DFT results

Compound  Symmetry  Method  Remark  ΔHf [eV/atom]
Nb2AlN  P63/mmc, #194  PET-OMat-S (machine-learned potential)  -  -0.70
Ba2IrBiO6  P-1, #2  PBEsol  -  -1.80
SrMgZn2HF7  Amm2, #38  mBEEF  doubtful: it includes the strain energy of another functional's geometry  -2.81
In3Ga2Al2N7  I-4m2, #119  HSE06  -  -0.49